crystal, case, theory, remark, adsorption energy before reaction (negative if bound) [eV], reaction energy (from the separated reactants to the separated products) [eV], "reaction energy (from the separated reactants to the adsorbed products, before desorption) [eV]", desorption energy of the gaseous product [eV]
α-cristobalite SiO₂(101) at a surface fluorine density of 4.9 nm⁻², "ligand transfer F* + AlF(CH3)2 → CH3* + AlF2(CH3), which hands CH3 to a top Si atom (originally bonded to 3 O and 1 F), cell area 1.63 nm²", ωB97M-V//r2SCAN+rVV10 with a CCSD(T) cluster correction, not checked against measurements, -0.57, -0.63, -1.22, 0.59